an O vacancy with added S near the interface of monoclinic HfO2(001) on amorphous SiO2 (0.2 Å into the monoclinic HfO2 from interface 1) was studied in TASK (remark: one site in one model; shallow levels aren't counted; the defect moves or rebonds away from this site; includes a wider rearrangement of the stack), where its stable charge state (EF at VBM of monoclinic HfO2) equals 2 e and its lowest-energy charge state with EF at the CBM of monoclinic HfO2 equals 0.00 e.